With r2SCAN-D4//ωB97X-D3(BJ), we obtain for the protonolysis reaction SiBr4(g) + PH3(g) → PH2SiBr3(g) + HBr(g) (remark: the same calculation in ωB97M-V missed its lab check on activation energies) a ΔH‡ (298 K, singlet path, vs. separated reactants) of 125.1 kJ mol⁻¹. Calculations on Mg/Nb-codoped Hf0.5Zr0.5O2 in the antipolar Pbca phase, 6.25 cation% Mg and 12.5 cation% Nb (stress-free, one quasi-random Hf13Zr13Nb4Mg2O64 cell) with LDA (remark: not checked against measurements) yield a shortest pseudocubic lattice parameter of 4.941 Å, a bpc (apc ≤ bpc ≤ cpc) of 4.997 Å and a max(apc, bpc, cpc) of 5.170 Å. Calculations on the band of the skeletal bend at CH bonded to two C and Rh (the 2nd highest in wavenumber of 3 such; 2 modes per cell) at the reacting site after the step RuCp2 → Ru(C5H5)* + C5H5* on bare Rh(111) (1.0 nm² cell) with GGA-PBEsol (remark: not checked against measurements; the product may have lower forms) yield an IR band intensity per simulation cell (electric field along the surface normal) of 0.0 km/mol. With harmonic transition-state theory on RPBE//rev-vdW-DF2, we obtain for the decomposition of surface-bound CH3N(C)CHCH(O)N(CH2)CH3 to surface-bound CH3N(C)CHCH(O)N(CH)CH3 and hydrogen adatom on Co(0001) a log10 of the forward rate constant in s⁻¹ at 200 °C of 6.6, a log10 of the forward rate constant in s⁻¹ at 300 °C of 7.8, a log10 of the forward rate constant in s⁻¹ at 400 °C of 8.7 and a common logarithm of the rate constant of the back reaction in s⁻¹ per site, at 300 °C and unit coverages of 4.9. With GGA-PBEsol, we obtain for Ti diffusion along the Σ17 (530)[001] symmetric tilt grain boundary in bcc Mo (remark: the same calculation in r2SCAN missed its lab check; may depend on the cell's width) an activation energy in the easiest direction minus the bulk value of -1.69 eV and a Qgb,min − Q_bulk + E_seg of -1.58 eV. With r2SCAN+rVV10 with HSE06 band edges, we obtain for Cd-site Au in CdMg3Te4 in P-43m (an ordered alloy, with chemical potentials relative to the elements of 0 eV for Au and 0 eV for Cd) (remark: not checked against measurements) a formation energy (charge -1, Fermi level at VBM) of 3.13 eV and a formation energy with the Fermi level at midgap of 1.75 eV. With GGA-PBEsol, we obtain for diffusion of the interstitial F in bulk tetragonal MoSi2 (remark: the same calculation in r2SCAN missed its lab check) an E_mig of 0.24 eV. Calculations on SiH3Cl adsorbed on Si-terminated Mo3Si(110) precovered with 5.9 I per nm² (1.35 nm² cell) with rev-vdW-DF2 yield a d_Si–H of the adsorbed species of 1.49 Å and a d_Si–Cl of the adsorbed species of 2.07 Å. With HSE06 on r2SCAN geometries, we obtain for a Ga atom (bonded to 4 O; 2.39 Å from the defect) at interstitial H (charge -1; as a hydroxyl; nearest metals Zn at 2.2 Å, Zn at 2.4 Å, Ga at 2.4 Å, Zn at 2.7 Å and Zn at 2.8 Å) in amorphous In-Ga-Zn oxide (In:Ga:Zn = 1:3:6) (remark: such values missed their lab check; a learned potential made the glass; metals trap two of the electrons, and in HSE06 such forms are almost never as stable as charge +1; includes a lasting rearrangement of the glass) a ⁷¹Ga quadrupole coupling constant (C_Q) of 18.9 MHz. With DD-PBE0 on HSE06 geometries, we obtain for a defect pair of In-site Cd and P-site C in indium phosphide (charge -1, spin 1/2, about C3v symmetry, nucleus: Cd with 3 P at 2.56 Å and 1 C at 2.67 Å, part of the defect, 2.67 Å from the atom with the most spin) (remark: the isotropic part lacks core polarization) a ¹¹¹Cd isotropic hyperfine coupling constant of 142 MHz and an anisotropic ¹¹¹Cd hyperfine coupling constant b (A∥ = a + 2b) of -34.5 MHz. With r2SCAN with semicore states, we obtain for an In atom (bonded to 5 O at 2.03 to 2.29 Å) in amorphous InGaO_x (In/Ga = 1/1) (defect-free, quenched sample 5) (remark: such values missed their lab check, which had only other elements; a learned potential made the glass) an indium-115 quadrupolar coupling C_Q of 211 MHz. Calculations on Ge on La's site next to Si on La's site in hexagonal La2O3 in P-3m1 (charge +1, spin 1/2, about C1 symmetry, nucleus: Ge with 3 O at 1.80 to 1.87 Å, part of the defect and with the most spin) with HSE (remark: this charge is never the stable one; the isotropic part lacks core polarization) yield a ⁷³Ge hyperfine principal value A1 (ordered by increasing magnitude) of -592 MHz, an intermediate-magnitude principal value of the ⁷³Ge hyperfine tensor of -593 MHz and a largest-magnitude principal value of the ⁷³Ge hyperfine tensor of -651 MHz. With PBEsol on HSE06 geometries, we obtain for a defect pair of Ga-site Cd and Ga-site B in gallium nitride (charge 0, spin 1/2, about C1 symmetry, nucleus: Ga with 4 N at 1.94 to 2.00 Å, 3.28 Å from the atom with the most spin) a ⁶⁹Ga quadrupole coupling constant of 6.46 MHz and a Voronoi atomic spin population ρ of -0.001 electrons. Calculations on the reaction Ru(dmpd)2* + H* → Ru(dmpd)* + Hdmpd* on Ru(10-11) (Hdmpd: 2,4-dimethyl-1,3-pentadiene, dmpd: 2,4-dimethylpentadienyl) with RPBE//rev-vdW-DF2 (remark: this method puts whole depositions too far uphill) yield a reaction energy at infinite separation of the adsorbed species of -2.60 eV. Calculations on the reaction TaCl5* → TaCl4* + Cl* on Al-terminated Al3Ta(110) precovered with 4.3 I per nm² (1.4 nm² cell) with harmonic transition-state theory on r2SCAN+rVV10//rev-vdW-DF2 (remark: the same calculation in rev-vdW-DF2 missed its lab check on clean surfaces' barriers) yield a log10 of the forward rate constant in s⁻¹ at 200 °C of 6.6, a log10 of the forward rate constant in s⁻¹ at 300 °C of 7.7 and a log10 of the forward rate constant in s⁻¹ at 400 °C of 8.4. With HSE, we obtain for a defect pair of an O monovacancy and Hf-site Si in monoclinic hafnium oxide (on the O site with 3 Hf neighbours at a mean 2.08 Å, net spin 0 μB at charge -2 and 1 μB at charge -3, in a metastable form at charge -2) (remark: it has rearranged away from the named sites; one charge is never the lowest (negative U); the host also self-traps holes; such energies were too low in their lab check) a vertical emission energy for radiative hole capture at charge state -3 of 3.75 eV. Calculations on Bi on Cd's site in wurtzite CdSe in P63mc with DD-RSH-CAM + a hydrogenic model with r2SCAN's band mass (remark: spin-orbit coupling matters here, and is left out) yield a transition level ε(+/0) measured from the VBM of 2.09 eV and a transition level ε(+/0) measured down from the CBM of 0.02 eV. With rev-vdW-DF2, we obtain for the reaction Hf(CH3)2Cp2* → Hf(cyclo[CCHCHCHCH])(CH3)2(Cp)* + H* on Hf/N-terminated HfN(100) (remark: this method puts whole depositions too far uphill; an adsorbed state has a lower form, perhaps behind a barrier) a reaction energy at infinite separation of the adsorbed species of -1.73 eV. Calculations on InP (F-43m) at a substitutional Zr doping level of 6.1×10²⁰ cm⁻³ (In-site dopant fraction x = 3.12%) (periodic array of neutral dopants, at the undoped r2SCAN+rVV10 lattice, site symmetry -42m, no spin-orbit coupling) with r²SCAN (remark: not checked against measurements; another form is close in energy, and other methods may prefer it; dopant states pin the Fermi level, so the carrier count is an estimate) yield an EF − EC (rigid-band approximation, undoped host at the same electron concentration) of 0.197 eV and a Fermi-level DOS of the undoped crystal in the rigid-band approximation (RBA) at the same electron density n of 1.2e+20 per eV per cm³. Calculations on the reaction NH3 → NH2* + H* (dissociative adsorption) on bare (010) surface of β-Ga2O3 (1.37 nm² cell) with RPBE//r2SCAN+rVV10 (remark: r2SCAN+rVV10 missed its lab check on barriers) yield an energy barrier measured from the adsorbed state of 0.75 eV, a ΔE‡ measured from the infinitely separated reactants of -0.55 eV and an activation energy of the reverse reaction of 1.20 eV. With HSE, we obtain for a defect pair of a Sb substitutional and an Au substitutional in silicon (in its lowest form at each charge) a lowest principal value of the elastic dipole tensor for q = -1, EF = E_VBM (positive = expansive) of 4.0 eV, an intermediate principal double-force moment of the defect (elastic dipole, positive = expansive), charge -1, Fermi level at the top of the valence band of 10.9 eV and a highest principal component of the elastic dipole tensor, P_max (charge state -1, Fermi level at the valence band maximum, positive for expansion of the host) of 12.5 eV. Calculations on SiH2Br2(ads) → SiHBr2(ads) + H(ads) on clean Si-terminated ZrSi2(021), axes c < a < b with rev-vdW-DF2 yield a breaking Si-H bond distance at the TS of 1.82 Å, an absolute value of the transition-state imaginary frequency, frozen slab of 222 cm⁻¹, a net Bader charge of the adsorbate at the transition state of -0.56 e and a zero-point energy contribution to the forward activation barrier of -0.09 eV. With HSE, we obtain for an added Se atom (bonded to 2 Si at 2.27 to 2.29 Å and 1 Al at 2.38 Å; 1.4 Å into the amorphous Si3N4 from the interface at the metal face (0001) of Al0.25Ga0.75N) at an N dangling bond (backed by two Si and one Al) with Se in place of the N (charge 0; 1.4 Å into the amorphous Si3N4 from the interface at the metal face (0001) of Al0.25Ga0.75N) in a stack of Si3N4/Al0.25Ga0.75N stack with interfaces on the polar Al0.25Ga0.75N faces (remark: one small model of the interface) a q_Se (IAO, ground state) of -0.14 e. Calculations on Al-site Li in aluminum nitride (charge 0, spin 1, about Cs symmetry, nucleus: N with 3 Al at 1.83 to 1.86 Å and 1 Li at 1.90 Å, 3.32 Å from the atom with the most spin, mean of 2 alike) with r2SCAN on HSE06 geometries yield a ¹⁴N quadrupole coupling constant e²qQ/h of -0.58 MHz and a Voronoi atomic spin population ρ of 0.119 electrons.